Calculated properties

Zr2TiAu (P4/mmm), biaxially strained by +1.6% in the (100) plane, cell otherwise fixed | EAM (force field) | elastic strain energy: 8.258 meV/atom | mean in-plane stress (negative in compression): 3.824 GPa
SnS2 (Fd-3m), -1.2% uniaxial strain along [001] | DFT (r2SCAN) | elastic strain energy: 0.562 meV/atom | uniaxial normal stress (compression negative): -0.645 GPa